DFT results

VWCr2 (space group Fm-3m) / LAK / density of states within about 0.2 eV of the Fermi energy 0.521 states/eV per atom / ⟨v_F⟩ 5.303 10⁵ m/s
Ca5Pd (space group P-62m) / DFT (r2SCAN) / density of states within about 0.2 eV of the Fermi energy 0.779 states/eV per atom
Ti2VNi (space group P4/mmm) / hybrid DFT (HSE06) / density of states within about 0.2 eV of the Fermi energy 0.778 states/eV per atom / ⟨v_F⟩ 4.248 10⁵ m/s / C11 140.2 GPa / C12 236.3 GPa / C13 123.2 GPa / C33 232.1 GPa
MoRu2 (space group C2/c) / DFT (PBEsol) / density of states within about 0.2 eV of the Fermi energy 0.828 states/eV per atom / Drude plasma energy ħω_p averaged over directions 5.787 eV / ρ_0λ averaged over transport directions 7.450 10⁻¹⁶ Ω m²
MgScCu2Ga2 (space group P-3m1) / LDA+SOC / density of states within about 0.2 eV of the Fermi energy 0.449 states/eV per atom
SrMgGa2 (space group R3m) / HSEsol / density of states within about 0.2 eV of the Fermi energy 0.403 states/eV per atom / ⟨v_F⟩ 5.437 10⁵ m/s
V5Ni (space group P2/m), (001) plane strained biaxially by +1.5%, remaining dimensions unchanged / DFT (PBEsol) (remark: doubtful: it relaxed to a cell whose proportions differ from the given one's by over 8%) / density of states within about 0.2 eV of the Fermi energy 1.265 states/eV per atom / energy relative to the unstrained structure 7.813 meV per atom / avg. in-plane stress (+ = tension) 6.324 GPa
1T-VTe2, [1-100]–[11-20] shear strain: +4.5% / DFT (r2SCAN) / density of states within about 0.2 eV of the Fermi energy 0.486 states/eV per atom / ⟨v_F⟩ 3.285 10⁵ m/s / spin polarisation near the Fermi level 57.73 % / highest spin moment of any atom 1.634 μB
TiNb2Al (space group P4_2/mmc) / BEEF-vdW / density of states within about 0.2 eV of the Fermi energy 1.420 states/eV per atom
CrB-type YGe (space group Cmcm) / DFT (LDA) / density of states within about 0.2 eV of the Fermi energy 0.486 states/eV per atom / ⟨v_F⟩ 4.748 10⁵ m/s
Zr3FeRh2 (space group P4/mmm) / DFT (PBEsol) / density of states within about 0.2 eV of the Fermi energy 0.883 states/eV per atom / spin polarisation near the Fermi level 10.44 % / highest spin moment of any atom 1.024 μB
BaSrF2 (space group R-3m), (0001) biaxial strain, ε = -1.5% / r2SCAN-L / density of states within about 0.2 eV of the Fermi energy 0.281 states/eV per atom / ⟨v_F⟩ 2.564 10⁵ m/s / energy relative to the unstrained structure 3.808 meV per atom / avg. in-plane stress (+ = tension) -1.180 GPa
AgCuIn (space group I4mm) / hybrid DFT (HSE06) / density of states within about 0.2 eV of the Fermi energy 0.209 states/eV per atom / ⟨v_F⟩ 13.52 10⁵ m/s
Y2Ir3Zn (space group R-3m) / N12 / density of states within about 0.2 eV of the Fermi energy 0.693 states/eV per atom
Ir2Pt (space group Immm), lattice fixed to that of Ir2Ni / DFT (PBEsol) / density of states within about 0.2 eV of the Fermi energy 0.968 states/eV per atom / ⟨v_F⟩ 5.619 10⁵ m/s / Drude plasma energy ħω_p averaged over directions 9.259 eV / ρ_0λ averaged over transport directions 4.088 10⁻¹⁶ Ω m²
Ag5InSb (space group P4/mmm) / DFT (PBEsol) / density of states within about 0.2 eV of the Fermi energy 0.313 states/eV per atom
WMoIrCo (space group Pmmm), (001) biaxial strain, ε = +1.2% / r2SCAN+SOC / density of states within about 0.2 eV of the Fermi energy 0.511 states/eV per atom / ⟨v_F⟩ 6.010 10⁵ m/s / energy relative to the unstrained structure 6.558 meV per atom / avg. in-plane stress (+ = tension) 6.304 GPa
YWO4 (space group Cmmm), -3% biaxial strain in the (001) plane / DFT (PBEsol) / density of states within about 0.2 eV of the Fermi energy 0.389 states/eV per atom / energy relative to the unstrained structure 20.52 meV per atom / avg. in-plane stress (+ = tension) -9.144 GPa
NbRu2Ti (space group Fm-3m) / WC / density of states within about 0.2 eV of the Fermi energy 1.018 states/eV per atom / ⟨v_F⟩ 3.115 10⁵ m/s
NiZnGa (space group Amm2) / HSE12s (remark: doubtful: the k-mesh, or the interpolation on it, may be too coarse) / density of states within about 0.2 eV of the Fermi energy 0.296 states/eV per atom
Fe7Ga (space group I4/mmm), (110) biaxial strain, ε = -1.5% / OFR2 / density of states within about 0.2 eV of the Fermi energy 0.525 states/eV per atom / spin polarisation near the Fermi level -14.51 % / highest spin moment of any atom 2.459 μB
Co2SnGe2 (space group P-3m1), lattice fixed to that of Co2GaGe2 / TM / density of states within about 0.2 eV of the Fermi energy 0.422 states/eV per atom
Y2RhAgAl4 (space group Amm2) / MS2 / density of states within about 0.2 eV of the Fermi energy 0.457 states/eV per atom
NiAs-type AlP (space group P6_3/mmc), under an applied pressure of 2 GPa / HSE12s / density of states within about 0.2 eV of the Fermi energy 0.098 states/eV per atom
InGa3AsSb3 (space group R3m), (0001) biaxial strain, ε = -3% / hybrid DFT (HSE06) / density of states within about 0.2 eV of the Fermi energy 0.030 states/eV per atom / energy relative to the unstrained structure 20.19 meV per atom / avg. in-plane stress (+ = tension) -3.909 GPa
Pt2Ge (space group I4/mmm) / BEEF-vdW / density of states within about 0.2 eV of the Fermi energy 0.276 states/eV per atom / ⟨v_F⟩ 10.03 10⁵ m/s
SrScZn2Ga2 (space group P-3m1), lattice fixed to that of SrYZn2Ga2 / hybrid DFT (HSE06) / density of states within about 0.2 eV of the Fermi energy 0.343 states/eV per atom
MoCo (space group P4/mmm) / DFT (r2SCAN) / density of states within about 0.2 eV of the Fermi energy 0.558 states/eV per atom / ⟨v_F⟩ 6.011 10⁵ m/s
Ti2C (space group P-3m1) / DFT (r2SCAN) / density of states within about 0.2 eV of the Fermi energy 0.709 states/eV per atom / ⟨v_F⟩ 2.688 10⁵ m/s / Drude plasma energy ħω_p averaged over directions 3.520 eV / ħω_p,ab 3.861 eV / c-axis Drude plasma frequency 2.711 eV / ρ_0λ averaged over transport directions 14.02 10⁻¹⁶ Ω m²
SnGeTe (space group P4/nmm) / AM05 / density of states within about 0.2 eV of the Fermi energy 0.418 states/eV per atom
MgPd2Cu (space group Fm-3m) / DFT (LDA) / density of states within about 0.2 eV of the Fermi energy 0.176 states/eV per atom / ⟨v_F⟩ 9.575 10⁵ m/s
LaAg2Si2 (space group I4/mmm) / HISS / density of states within about 0.2 eV of the Fermi energy 0.191 states/eV per atom